Calculated properties

According to r2SCAN, monoclinic CdHgTeSe (Cm) has a mass density of 6.714 g/cc, a mean NN distance of 2.710 Å, a unit cell dimension a of 14.91 Å, a cell length b of 4.511 Å, a c of 7.765 Å and a conventional-cell β of 100.3 deg.
At the PBEsol level, Sn3GeC2Pb2 (R3m) shows a mass density of 7.784 g/cc, a mean NN distance of 2.348 Å, a unit cell dimension a of 3.514 Å, a c of 51.91 Å, an average bond length from Ge to its 4 closest atoms of 2.867 Å and an average bond length from C to its 4 closest atoms of 2.172 Å.
At the PBEsol level, rhombohedral GeIrF6 (R-3) shows a mass density of 5.742 g/cc, a mean NN distance of 1.982 Å and a c of 14.21 Å.
At the r2SCAN level, rhombohedral LaCuAuAg (R3m) shows a mass density of 9.690 g/cc, a mean NN distance of 2.781 Å, a unit cell dimension a of 4.561 Å, a c of 14.48 Å and a mean distance between the copper site and the 10 closest atoms of 2.934 Å.
According to r2SCAN, zinc blende ZnS (F-43m) (-3% [001] uniaxial strain) has a mass density of 4.171 g/cc, a mean NN distance of 2.328 Å, a distance from zinc to the closest atom in its first coordination shell of 2.328 Å, a longest Zn bond length in the first coordination shell of 2.328 Å and an average lateral strain of 1.161 %. Experimentally, unstrained ZnS (α, cubic, F-43m) has a density of 4.09 g/cm³ (293 K).
According to r2SCAN, AgLaZnIn2 (I-4m2) has a mass density of 7.508 g/cc, a mean NN distance of 2.881 Å, a unit cell dimension a of 4.595 Å, a c of 11.35 Å and a mean distance between the silver site and the 4 closest atoms of 2.718 Å.
According to r2SCAN, Ag2LiAsSe4 (I-4) has a mass density of 5.059 g/cc, a mean NN distance of 2.451 Å, a unit cell dimension a of 5.965 Å, a c of 11.32 Å and a mean distance between the lithium site and the 4 closest atoms of 2.520 Å.
According to r2SCAN, monoclinic Mg3Zn2S2SeTe2 (Cm) has a mass density of 3.882 g/cc, a mean NN distance of 2.469 Å, a unit cell dimension a of 14.04 Å, a cell length b of 4.159 Å, a c of 10.31 Å and a conventional-cell β of 121.2 deg.
According to r2SCAN, AgGa3As2Se2 (P-4m2) has a mass density of 5.439 g/cc, a mean NN distance of 2.471 Å, a unit cell dimension a of 3.993 Å, a c of 11.97 Å and a mean distance between the gallium site and the 4 closest atoms of 2.448 Å.
At the r2SCAN level, triclinic Zn2PbSiSbP3 (P1) shows a mass density of 5.184 g/cc, a mean NN distance of 2.379 Å, a unit cell dimension a of 5.711 Å, a cell length b of 5.726 Å, a c of 6.948 Å and a mean distance between the lead site and the 4 closest atoms of 2.677 Å.
According to HSE06, monoclinic lutetium(III) sulfide (P2_1/m) has a mass density of 5.983 g/cc, a mean NN distance of 2.612 Å, a unit cell dimension a of 6.751 Å, a cell length b of 3.905 Å, a c of 9.557 Å and a conventional-cell β of 100.6 deg. When Lu2S3 (rhombohedral, R-3c) is measured, the density is 6.26 g/cm³ (298 K).
At the r2SCAN level, tetragonal Ba4BiTe2I (I4/mmm) shows a mass density of 5.238 g/cc, a mean NN distance of 3.500 Å, a unit cell dimension a of 7.103 Å, a c of 14.33 Å and a mean distance between the bismuth site and the 6 closest atoms of 3.505 Å.
At the r2SCAN+rVV10 level, monoclinic CaMgK2I6 (Pm) shows a mass density of 3.848 g/cc, a mean NN distance of 3.061 Å, a unit cell dimension a of 8.564 Å, a cell length b of 4.443 Å, a c of 10.41 Å and a conventional-cell β of 100.1 deg.
At the r2SCAN level, Zn3In2Te2 (R-3m) shows a mass density of 7.178 g/cc, a mean NN distance of 2.928 Å, a unit cell dimension a of 5.657 Å, a c of 17.05 Å and a mean distance between the zinc site and the 10 closest atoms of 2.943 Å.
According to r2SCAN, hexagonal TiTaAlC (P-6m2) has a mass density of 7.941 g/cc, a mean NN distance of 2.311 Å, a unit cell dimension a of 3.056 Å, a c of 13.85 Å and a minimum Al–neighbor distance d_min of 2.855 Å.
At the HSE06+D3 level, tetragonal Ba4Cl3FAt4 (I-42m) shows a mass density of 5.923 g/cc, a mean NN distance of 3.196 Å, a unit cell dimension a of 7.022 Å, a c of 17.22 Å and a mean distance between the barium site and the 4 closest atoms of 3.030 Å.
At the r2SCAN level, monoclinic Sr2Bi2S5 (C2/m) shows a mass density of 4.861 g/cc, a mean NN distance of 2.811 Å, a unit cell dimension a of 14.31 Å, a cell length b of 5.258 Å, a c of 8.438 Å and a conventional-cell β of 125.8 deg.
At the r2SCAN level, Sc2HfTaO (P4/mmm) shows a mass density of 8.983 g/cc, a mean NN distance of 2.376 Å, a unit cell dimension a of 4.356 Å and a mean distance between the tantalum site and the 12 closest atoms of 3.122 Å.
According to r2SCAN+D3(BJ), monoclinic TiSn2Se6 (C2/m) has a mass density of 5.574 g/cc, a mean NN distance of 2.634 Å, a unit cell dimension a of 13.86 Å, a cell length b of 3.737 Å, a c of 9.069 Å and a conventional-cell β of 105.6 deg.
According to r2SCAN, rhombohedral BeHgMg2Te4 (R3m) has a mass density of 5.094 g/cc, a mean NN distance of 2.675 Å, a unit cell dimension a of 4.430 Å, a c of 44.22 Å and a mean first-shell distance at the Te site of 2.728 Å.
According to r2SCAN+D3(BJ), triclinic Al2IClBr4 (P1) has a mass density of 3.940 g/cc, a mean NN distance of 2.467 Å, a unit cell dimension a of 6.271 Å, a cell length b of 6.400 Å, a c of 6.729 Å and a mean distance between the aluminum site and the 6 closest atoms of 2.514 Å.
At the r2SCAN level, monoclinic Na2SiN2 (C2/m) shows a mass density of 2.188 g/cc, a mean NN distance of 1.928 Å, a unit cell dimension a of 5.045 Å, a cell length b of 5.046 Å, a c of 6.585 Å and a conventional-cell β of 112.5 deg.
According to r2SCAN, cubic manganese disilicide (Fm-3m) has a mass density of 4.374 g/cc, a mean NN distance of 2.393 Å, a unit cell dimension a of 5.526 Å and a mean distance between the manganese site and the 8 closest atoms of 2.393 Å. Experimentally, MnSi2 (tetragonal) has a density of 5.24 g/cm³.
According to r2SCAN, tetragonal CoNi3 (I4/mmm) has a mass density of 9.250 g/cc, a mean NN distance of 2.453 Å, a unit cell dimension a of 3.469 Å, a c of 7.013 Å and a mean distance between the nickel site and the 12 closest atoms of 2.462 Å.